Calculated properties

When interstitial Fe in YAG (Y3Al5O12) (space group Ia-3d) is calculated with HSE06 hybrid DFT (remark: a lower state may be missing; less sure for a partly filled d or f shell; the host's gap may be too narrow; this method missed its lab check), the trap level E_t − E_v (+3/+2) is 1.92 eV, the trap depth E_c − E_t (+3/+2) is 4.36 eV, the trap level E_t − E_v (+2/+1) is 4.48 eV, the trap depth E_c − E_t (+2/+1) is 1.81 eV, the trap level E_t − E_v (+1/0) is 5.77 eV and the donor ionization energy (+1/0) is 0.52 eV.
When a Zn atom (bonded to 4 O at 1.93 to 2.06 Å) in amorphous multicomponent oxide with In, Ga and Zn cations in a mole ratio of 1:1:2 (defect-free, melt-quenched sample 7) is calculated with LAK on r²SCAN geometries (remark: such values missed their lab check; a learned potential made the glass), the zinc-67 quadrupolar coupling C_Q is 15.8 MHz.
When H2 adsorbed on Ir(211) precovered with 2.2 (EtCp) per nm² (1.82 nm² cell) is calculated with RPBE//rev-vdW-DF2 (remark: the same calculation in rev-vdW-DF2 missed its lab check on clean surfaces; an adsorbed state may be short-lived; it may split as it lands; the clean surface's cell may differ in width), the change in adsorption energy relative to the clean surface (positive = weaker binding) is 0.03 eV.
When a 3-layer stack of α-In2Se3-type Ga2Se3 (fourfold side up) in AcBbA BaCcB CbAaC stacking (sites lettered from the bottom, anions in capitals) is calculated with rev-vdW-DF2 (remark: not checked against measurements; rough, as the gap is nearly or fully closed), the valence-band maximum (VBM) vs. vacuum above the slab is -4.101 eV and the conduction band minimum relative to the top vacuum level is -4.220 eV.